Crystal	Symmetry	System	Theory	Remark	Site spin magnetisation (Voronoi-cell integration) [electrons]
monoclinic HfO2	-	pair made of Ca replacing Hf and F replacing O, charge 0, spin 1/2, on the O site with 3 Hf at a mean 2.08 Å, about C1 symmetry, nucleus: Hf with 7 O at 2.02 to 2.34 Å, 2.04 Å from the atom with the most spin	DD-PBE0 on HSE06 geometries	this charge is never the stable one	-0.015
4H-SiC	P6_3mc	pair made of C on the Si site and P replacing Si, 4H polytype, charge 0, spin 1/2, on the quasi-cubic site of Si and the quasi-cubic site of Si, about C1 symmetry, nucleus: C with 1 C at 1.56 Å and 3 Si at 1.89 to 1.95 Å, 1.56 Å from the atom with the most spin	r2SCAN on HSE06 geometries	this charge is never the stable one	0.004